When SrMn2BiO6 (I4mm) is calculated with PBEsol+U, the magnetic moment is 0.7 μB per atom. We ran GW (G0W0 from PBE) on B2AlP2Sb (P3m1) and found that its calculated band-gap energy is 1.1 eV. We ran PET-OMat-S+D3(BJ) (machine-learned potential) on InGa4AlAs6 (R3) and found that its single-crystal elastic constant C44 is 30.15 GPa, its Voigt-Reuss-Hill Poisson ratio ν_VRH is 0.264, its Vickers hardness (empirical model) is 5.397 GPa, its aggregate compressional wave velocity V_P is 4.692 km/s, its transverse sound velocity v_t of the polycrystalline aggregate is 2.657 km/s and its elastic Debye temperature θ_D is 305.9 K. When CoAl (Pm-3m) (with the lattice vectors of RuAl) is calculated with r²SCAN (remark: doubtful), the magnetic moment is 0.2 μB per atom. We ran GGA-PBEsol on Cu2Co3Ni3 (P4mm) and found that its E_f is 0.1 eV per atom. We ran PBE+D3(BJ) on WMoS4 (C2/m) (pressure: 3 GPa) and found that its hole eff. mass (directional harmonic avg.) is 0.594 m_e. We ran PBE+D3(BJ) on In5Bi3 (R3m) (on the lattice of Bi3Sb5) and found that its calculated band-gap energy is 0.0 eV. Experimentally, unstrained In5Bi3 (phase not stated) has a band gap of 0 eV (a metal, no gap). When SnPb4SSe4 (C2/m) is calculated with PET-OMat-S (machine-learned potential) (remark: without LO-TO splitting), the ω_max(Γ) is 170 cm-1. When an isolated sheet of Ga2SeS (in-plane strain: +1.5%, biaxial) is calculated with GGA-PBEsol, the frequency of the lowest Γ-point optical mode (negative values denote imaginary frequencies) is 60.44 cm-1. When D022 NbAl3 is calculated with GGA-PBEsol, the single-crystal elastic constant C33 is 284.8 GPa, the single-crystal elastic constant C44 is 110.2 GPa, the Voigt-Reuss-Hill Poisson ratio ν_VRH is 0.176, the aggregate compressional wave velocity V_P is 7.814 km/s, the transverse sound velocity v_t of the polycrystalline aggregate is 4.901 km/s and the elastic Debye temperature θ_D is 642.3 K. We ran DFT-LDA on Ga4ISe2S (Cm) (remark: doubtful: it relaxed to a cell whose proportions differ from the given one's by over 8%) and found that its density of states within about 0.2 eV of the Fermi energy is 0.381 states/eV per atom. When CdMn3Te4 (P-3m1) (at 1.5 GPa) is calculated with GGA-PBE, the maximum local spin moment is 3.952 μ_B. We ran GGA-PBEsol on Pb6PAs3 (R-3m) and found that its volume is 32 Å³/atom. We ran GGA-PBEsol on CuPt-ordered AlGaAs2 and found that its B_0 is 71 GPa. We ran AM05 on Sc2AlN3 (Immm) and found that its hole eff. mass (directional harmonic avg.) is 0.393 m_e. We ran HSE on an isolated sheet of MoSe2 and found that its electron affinity (EA) is 3.8 eV. We ran PBE+D4 on CuAu-ordered AlGaN2 and found that its calculated band-gap energy is 2.9 eV. We ran PET-MAD-S 1.6 (machine-learned potential) on Ga4AlBi5 (I-4) (remark: without LO-TO splitting) and found that its ω_max(Γ) is 270 cm-1. When Hf3TiO8 (Amm2) is calculated with DFT-LDA (remark: doubtful), the hole eff. mass (directional harmonic avg.) is 1.468 m_e. When Cs5Cl3Br2 (Immm) is calculated with PET-OMat-S (machine-learned potential) (remark: without LO-TO splitting), the ω_max(Γ) is 119 cm-1. We ran GFN1-xTB (tight binding) on SnSi4C5 (P3m1) (uniaxial strain ∥ [1-100]: -3%, transverse dimensions constant) (remark: doubtful) and found that its electron effective mass is 0.68 m_e. We ran DFT-LDA on LaTe3 (Cmcm) (+2% uniaxial strain along [010]) and found that its density of states within about 0.2 eV of the Fermi energy is 0.234 states/eV per atom, its strain-induced change in total energy is 1.664 meV/atom and its uniaxial tensile stress (negative in compression) is 0.828 GPa. We ran GGA-PBE on Gd2GeSi (Amm2) and found that its density of states within about 0.2 eV of the Fermi energy is 0.681 states/eV per atom, its Fermi-surface average of v_F is 3.284 10⁵ m/s, its spin polarisation near the Fermi level is -25.53 % and its maximum local spin moment is 7.056 μ_B. When Sc2In3AlN6 (Pm) (-2% uniaxial strain along [100]) is calculated with GGA-PBEsol, the volume is 11 Å³/atom. We ran GGA-PBE on Fe3Co2Mn (P-3m1) and found that its volume is 12 Å³/atom. We ran rev-vdW-DF2 on InSn (Pm-3m) and found that its E_f is 0.0 eV per atom. We ran GGA-PBEsol on Hf2TaNi2Si3 (Cm) ((001) plane strained biaxially by -2.4%, remaining dimensions unchanged) and found that its density of states within about 0.4 eV of the Fermi energy is 0.417 states/eV per atom and its mean in-plane stress (negative in compression) is -12.57 GPa. When YScGaN3 (P3m1) is calculated with PET-OMat-S (machine-learned potential), the single-crystal elastic constant C44 is 60.77 GPa, the Voigt-Reuss-Hill Poisson ratio ν_VRH is 0.360, the aggregate compressional wave velocity V_P is 6.585 km/s, the transverse sound velocity v_t of the polycrystalline aggregate is 3.078 km/s and the elastic Debye temperature θ_D is 450.8 K. We ran PW91 on Ga6PAs2Sb3 (Pm) (uniaxial strain ∥ [010]: -0.5%) (remark: doubtful: the gap is so narrow that the bands may be crossed or inverted) and found that its calculated minimum vertical band gap is 0.039 eV. When InGa2BP4 (P3m1) is calculated with HSE06@PBE, the calculated band-gap energy is 0.8 eV. We ran r²SCAN on ScPb2TaO6 (Amm2) and found that its calculated band-gap energy is 3.3 eV. We ran GGA-PBE on β-Si3N4 (strained +1.5% in shear between [1-100] and [11-20]) and found that its electron effective mass is 0.50 m_e. In the lab, Si3N4 (amorphous) shows an electron mass of 0.5 m_e (film, approximate value).